{"formula": "Si(100)-(2×1), with one OH and one H on each dimer, and every OH on the same side of the row", "case": "intact adsorbed iPrOH, coverage 0.85 per nm²", "xc": "r²SCAN on r²SCAN+rVV10 geometries", "adsorbate-induced vacuum level shift relative to the adsorbate-free surface [eV]": 0.06}
{"formula": "amorphous SiO2 with 4.1 OH groups/nm²", "case": "intact adsorbed (2,4-dimethylpentadienyl)(ethylcyclopentadienyl)ruthenium, surface coverage 0.69 nm⁻²", "xc": "r²SCAN on r²SCAN+rVV10 geometries", "remark": "one small patch, and a learned potential made the glass; the surface is metastable, as it has a lower form", "adsorbate-induced vacuum level shift relative to the adsorbate-free surface [eV]": -0.43}
{"formula": "a-Al2O3 (7.2 F/nm²)", "case": "intact adsorbed EtOH, surface coverage 0.90 nm⁻²", "xc": "r²SCAN on r²SCAN+rVV10 geometries", "remark": "one small patch, and a learned potential made the glass; the surface is metastable, as it has a lower form", "adsorbate-induced vacuum level shift relative to the adsorbate-free surface [eV]": -1.06}
{"formula": "hydroxyl-covered monoclinic HfO2(-111) with OH densities of 2.3 nm⁻² (terminal) and 2.3 nm⁻² (bridging)", "case": "adsorbed product of the step O-H* + Si(nPr)(OMe)3 → O-Si(nPr)(OMe)2* + MeOH, surface coverage 0.76 nm⁻²", "xc": "r²SCAN on r²SCAN+rVV10 geometries", "remark": "the product may have lower forms", "adsorbate-induced vacuum level shift relative to the adsorbate-free surface [eV]": -0.37}